DFT results

formula  symmetry  system  functional  remark  result
B32 LiZn  -  -  GGA-PBE  -  formation energy per atom -0.22 eV atom⁻¹
Li1 Sb1 Se2  P21/m, #11  -  GGA-PBE  -  a-axis lattice constant 5.796 angstrom; unit-cell parameter b 5.745 angstrom; c 5.949 angstrom; ∠(a, c) of the conventional cell 92.17 deg
Al2 In1 O6 Sc1  R3, #146  Ti_Al (site 1 of 2), 1 in 8  GGA-PBEsol  doubtful  total magnetization of the cell 0.926 μ_B
Ba2 Ir1 O8 Rh1 Sr2  Amm2, #38  -  LDA  -  net magnetic moment μ 0.05 μ_B/atom
rock-salt ScN  Fm-3m  (001) surface, 18.0 Å film  PET-MAD-S 1.6+D3(BJ) (machine-learned potential)  -  specific surface energy 1.83 J/m2
Al2 As2 Ga1 P1  I-4m2, #119  -  GGA-PBE  -  theoretical max. energy gap near E_F 1.302 eV; theoretical E_LUMO − E_HOMO 1.302 eV
Cd3 S2 Te4 Zn3  P3m1, #156  neutral Te_S (next to 4 Cd), 36-atom cell, from the pure elements  GGA-PBEsol  -  E_f 0.49 eV
Al1 O3 Sc1  R3c, #161  Si_Al, 1 in 8  PET-OMat-S (machine-learned potential)  -  ΔE_sub 1.93 eV
bcc W(111) surface  -  10.9 Å film  GGA-PBEsol  -  density of states within about 0.2 eV of the Fermi energy 0.471 states/eV per atom
Ge1 O4 Sn1(010) surface  P21/c, #14  9.3 Å film  GGA-PBEsol  -  EA 6.36 eV
L10 CoPt  P4/mmm  (110) surface, 7.5 Å film  GGA-PBE  -  work function 4.91 eV
As1 Ba4 Bi2 P1 Zn2  Cm, #8  -  PBE+D3  doubtful: it includes the strain energy of another functional's geometry  formation energy per atom -0.81 eV atom⁻¹